Computed values

According to Boltzmann equation in PET-MAD, on a structure that the potential relaxed and DFT didn't, Al2AuKSe4 [No. 142] (temperature: 300) has a MLIP-BTE ⟨κ_lat⟩ at 300 K of 0.64 W/m·K, a largest principal value of the lattice thermal conductivity tensor at 300 K (machine learning interatomic potential, phonon BTE) of 0.80 W/m·K, a LTC in the most thermally resistive direction at 300 K from the phonon Boltzmann equation with MLIP force constants of 0.56 W/m·K, a ratio of largest to smallest principal lattice thermal conductivity at 300 K from the phonon Boltzmann equation with a machine-learnt potential of 1.42, a mean lattice contribution to the thermal conductivity at 300 K with all elements monoisotopic (Boltzmann equation, machine-learnt potential) of 0.65 W/m·K and an average phonon linewidth-to-frequency ratio at 300 K from the Boltzmann transport equation with a machine-learned interatomic potential of 2.99 %.
At the r2SCAN with independent particles and HSEsol's gap level, ZnHgSi2As4 [No. 7] (gap: own, wavelength: 1064, thickness: 500) shows a polarization anisotropy of the absorption onset of 0.18 eV, an absorption coefficient at 1064 nm of 0.00 per μm, a photovoltaic efficiency limit for an absorber thickness of 500 nm of 25.6 % and a high-frequency dielectric constant ε∞ in the independent-particle approximation of 11.44.
At the r2SCAN+rVV10, from the Fermi surface level, HgPtSb [No. 216] shows a mean intraband plasma frequency of 6.23 eV.
At the AMSET without the carriers' screening of phonons (r2SCAN's bands fitted to HSE06's, with spin-orbit coupling) level, ZnMg5Sb2As2 [No. 156] (temperature: 300, bands: hse06, carriers: electrons, doping: 19) shows an electron mobility at 300 K (AMSET) of 164 cm²/(V s), an AMSET electron mobility along the second-best axis at 300 K of 175 cm²/(V s), a relative contribution of polar optical phonons to electron scattering in the pure crystal at 300 K of 92 %, an inverse electron lifetime due to polar phonons in the impurity-free crystal at 300 K of 43.8 per ps, an electron drift mobility μ computed using AMSET at a carrier density of 10¹⁹ cm⁻³ and 300 K of 130 cm²/(V s) and an electrical conductivity σ calculated with AMSET for 10¹⁹ cm⁻³ electron doping at 300 K of 208 S/cm.
According to Boltzmann transport with scattering in proportion to the density of states (r2SCAN's bands fitted to HSE06's, with spin-orbit coupling), SnS [No. 92] (temperature: 600, bands: hse06, doping: 19) has an n-type Seebeck coefficient S (10¹⁹ cm⁻³, 600 K, DOS-proportional scattering) of -229 μV/K and a thermopower at 600 K for 10¹⁹ cm⁻³ hole doping with a scattering rate proportional to the density of states of 342 μV/K.
At the r²SCAN level, Ac2PdHg [Fm-3m] shows an average volume per atom of 30.1 Å³/atom.
At the r²SCAN level, BePt6RhTiSi [No. 44] shows a minimum Grüneisen parameter of zone-center modes above 50 cm⁻¹ of 1.67, a Gruneisen parameter of the highest-frequency Gamma-point phonon of 2.06, a pressure derivative of the highest zone-centre vibrational frequency of 4.07 cm⁻¹ per GPa, a maximum zone-center phonon frequency without the nonanalytic correction of 460 cm-1, a pressure slope dν/dP of the highest-wavenumber Raman band of 4.07 cm⁻¹ per GPa and a bulk modulus from hydrostatic compression of 233 GPa.
According to r2SCAN+rVV10, tetragonal Bi2Pd has a magnetic moment of 0.00 μB/atom.
At the r²SCAN level, Sr4Ga4Al3Ge16 [P-43n] shows an average volume per atom of 22.9 Å³/atom.
At the r²SCAN level, GaHf2C [No. 194] shows a ρ of 11.24 g cm⁻³, an E_hull (compound itself excluded from the hull) of 20 meV/atom, an atomisation energy per atom of 6.69 eV per atom and a density of states at the Fermi level of 0.25 per eV per atom.
According to r²SCAN, w-BAs(11-20) has a surface energy per unit area of 1.33 J m⁻².
At the r²SCAN level, Zn2Pt4Ca2Sr3P6 [No. 164] shows an E_f of -1.13 eV per atom.